First-principles data

| Formula | Symmetry | Theory | Volume dependence of the magnetic moment, ∂ln m/∂ln V | Bulk modulus [GPa] |
|---|---|---|---|---|
| La2Mn3CuGe4 | P-4m2, No. 115 | r²SCAN | 0.53 | 83.6 |